crystal & system & functional & remark & result \\
\hline
clean (0001) surface of ruthenium & reaction Hf(NEtMe)4 → C12H31HfN4* + H* (by C-H scission; Hf(NEtMe)4 = tetrakis(ethylmethylamido)hafnium) at a full inhibitor layer of (dimethylamino)trimethylsilane (bound by SiMe3(NMe2) → SiC5H14N* + ½ H2; 1.9 per nm²), less one molecule per cell,, slab cell with a surface area of 1.57 nm² & rev-vdW-DF2//r2SCAN+rVV10 & not checked against measurements; an unconfirmed saddle; the inhibitors move aside, over an unknown barrier & ΔE_TS (vs. separated reactants) -1.70 eV; activation energy E_a referenced to the adsorbed state 0.43 eV; shift of the transition-state energy by the inhibitor, inhibited less uninhibited surface, each at its best site 1.00 eV \\
Ge dangling bond with two Ge and one O back bonds near the Ge(001)/Al2O3 interface & 0.3 Å into the Ge from interface 2, the lower (001) face of Ge against Al2O3, total charge 0, reaction: Ge• + H2 → Ge-H + H & r2SCAN + harmonic transition-state theory & one path at one site in one model; the released atom ends up bonded, not free; an end point may not be fully relaxed; more than one step, with one saddle converged; only H's modes are counted, with one too many at the saddle; no tunnelling; not checked against measurements & reverse H/D kinetic isotope effect at 125 °C 1.6; reverse H/D kinetic isotope effect at 400 °C 1.2 \\
third transition state in the aqueous cleavage of the Si-O bond of Si(OH)3-OSiH3 (a cluster model of SiO2) by HF with HCl & 3 further explicit waters, etchant at 1 mol/L, its parts already together, associative path; at this point: Si-O breaks & B3LYP-D4/C-PCM & - & interatomic distance r(Si-O) for the bond to the departing group 2.267 angstrom; imaginary-mode frequency ν_i (magnitude) 154 cm-1 \\
reaction of NH2OH, via its O atom, with the SiO2 cluster model Si(OH)F2-OSiH3 that breaks the Si–O bond in aqueous solution & plus 3 explicit H2O, etchant conc. 1 M, proceeding associatively & r2SCAN-D4/SMD//B3LYP-D4 & this method missed its lab check & Gibbs free energy of the third intermediate (adduct) relative to the separated reactants at 25 °C 41.1 kJ/mol; G(TS4) − G(separated reactants) for Si-O cleavage at 25 °C 44.6 kJ/mol; ΔG_PC relative to isolated reactants (T = 25 °C) 1.6 kJ/mol \\